MgCN2 [I-42d] / PBEsol / relative energy E_rel (reference: P63/mmc structure) 93.15 meV atom⁻¹
BN [F-43m] / r2SCAN+rVV10 / relative energy E_rel (reference: P63/mmc structure) 22.18 meV atom⁻¹